r2SCAN meta-GGA gives CaPd₂Ge₂ in I4/mmm, No. 139 a calculated density of 7.05 g/cc, a formation energy ΔE_cp relative to the most competing phases of -35 meV atom⁻¹, an E_coh of 4.34 eV atom⁻¹ and an electronic density of states at the Fermi level N(E_F) of 0.50 per eV per atom.

As measured, BaTiO3 (perovskite, P4mm) has a density of 6.02 g/cm³. r2SCAN meta-GGA predicts that rhombohedral BaTiO3 in R3m has a calculated density of 5.94 g/cc, a formation energy ΔE_cp relative to the most competing phases of -41 meV atom⁻¹ and an E_coh of 6.46 eV atom⁻¹.

r2SCAN meta-GGA predicts that Cs₃Nb₄S₈ in P-6, No. 174 has a calculated density of 4.77 g/cc, an E_coh of 4.81 eV atom⁻¹ and an electronic density of states at the Fermi level N(E_F) of 0.26 per eV per atom.

Experimentally, CsMo3Se3 (P63/m) has a density of 6.15 g/cm³ (X-ray density). r2SCAN meta-GGA gives CsMo₃Se₃ in P6₃/m, No. 176 a calculated density of 5.91 g/cc and an E_coh of 4.47 eV atom⁻¹.